Calculated properties

With HISS, we obtain for an N vacancy with added 2 F near the interface of HfO2 on GaN(0001) (1.5 Å into the GaN from interface 1, the Ga face, (0001), of GaN against HfO2) (remark: one site in one model; the defect moves or rebonds away from this site; includes a wider rearrangement of the stack; not checked against measurements) a passivation reaction energy (negative if exothermic) exchanging atoms with F2 molecules (Fermi level at mid-gap of GaN) of -7.61 eV and a passivation reaction energy (negative if exothermic) from 2 HF, releasing H2 (Fermi level at mid-gap of GaN) of -1.53 eV.